Computed values

* Sc2Pd8Te [P4/mmm, #123], yttrium atom occupying a scandium lattice site, on 1 of 6 sublattice sites: PET-OMAD-S (machine-learned potential) substitutional energy 0.1 eV
* ordered Cd0.25Hg0.375Zn0.375Te [P-4, #81], gallium atom occupying a zinc lattice site (site 2 of 2), on 1 of 6 sublattice sites: HSE06 calculated widest gap in the density of states around EF 0.799 eV, calculated gap between the highest occupied and lowest unoccupied levels 0.000 eV
* AcLaTl2Te3Se [Pm, #6]: r²SCAN volume 38 Å³ per atom
* Ge2Si [P2/m, #10]: r²SCAN volume 22 Å³ per atom